First-principles data

compound, space group, system, theory, remark, result
wurtzite GaN, -, "nearest-neighbor Fe(Ga)–O(N) pair, charge 0, spin 2, about Cs symmetry, nucleus: Ga with 4 N at 1.91 to 1.97 Å, 3.18 Å from the atom with the most spin, mean of 2 alike", DFT-HSE06, -, quadrupole coupling eQVzz/h of ⁶⁹Ga -11.0 MHz; field-gradient asymmetry η 0.24; net spin on the atom (in its Voronoi cell) 0.004 electrons; net s spin on the atom (in its PAW sphere) 0.001 electrons; net p spin on the atom (in its PAW sphere) 0.002 electrons; net d spin on the atom (in its PAW sphere) 0.001 electrons
monoclinic ZrO2, -, "nearest-neighbor C(O)–Ga(Zr) pair, charge +2, at a 3-fold site of O, C1 symmetry, local vibrational mode: the 2nd highest of 2, mainly a stretch of O-C", DFT-r2SCAN, "its lab check passed, but had no case like this", harmonic wavenumber 1175 cm-1; harmonic wavenumber (¹³C in place of ¹²C at the defect's C) 1146 cm-1; harmonic wavenumber (¹⁸O in place of ¹⁶O at an O 1.34 Å from the defect's C) 1155 cm-1
ordered Hf0.5Zr0.5O2, Pc, "nearest-neighbor N(O)–Y(Zr) pair, polar orthorhombic phase, Hf and Zr in alternate (001) planes, charge +3, spin 1/2, on the O site with 1 Hf and 2 Zr at a mean 2.11 Å, about C1 symmetry, nucleus: O with 2 Hf at 2.13 to 2.23 Å and 2 Zr at 2.15 to 2.36 Å, 2.54 Å from the atom with the most spin", DFT-HSE06, -, net p spin on the atom (in its PAW sphere) 0.014 electrons
"Mo-substituted Zn2SnO4 (P4122) (3.12% Zn-site substitution, [Mo] = 7.7×10²⁰ cm⁻³)", -, "charge-neutral periodic doping, site bonded to 6 oxygen atoms, cell fixed to the undoped r2SCAN lattice, no spin-orbit interaction", DFT-r2SCAN, the same calculation in HSE06 missed its lab check, computed change in the band gap (undoped host with as many electrons in jellium) -0.010 eV; rise of the absorption edge (undoped host with as many electrons in jellium) 0.955 eV; optical effective mass (undoped host with as many electrons in jellium) 0.398 m_e; unscreened plasma energy (undoped host with as many electrons in jellium) 1.63 eV